When the gas-phase dissociative electron attachment e⁻ + TiCpF → TiCp⁻ + F is calculated with B2GP-PLYP-D3(BJ)//ωB97X-D3(BJ) (remark: not checked against measurements; a ground state's spin is unsure), the thermochemical threshold E_th(0 K) is 6.30 eV.